DFT results

formula & case & method & remark & result \\
\hline
bare (0001) surface of α-Al$_2$O$_3$ & surface Al atom (bonded to 3 O, and to C of the adsorbate; 0.4 Å above the adsorbate-free surface's top heavy atom) beside intact adsorbed GaMe3, adsorbed at an areal density of 0.73/nm² & r2SCAN on r2SCAN+rVV10 geometries & at best metastable, as a reacted form is lower & Q$_{Bader}$ of Al (ground state) 2.46 e; q$_{Bader}$(Al) with the core hole (hole charge included) 2.85 e \\
AlN & P$_{N}$, charge 0, atom: Al with 3 N at 1.87 to 1.88 Å and 1 P at 2.18 Å, 2.2 Å from the defect & r²SCAN & - & QTAIM atomic charge of Al in the ground state 2.35 e; Δq$_{Bader}$(Al) relative to the pristine bulk -0.05 e \\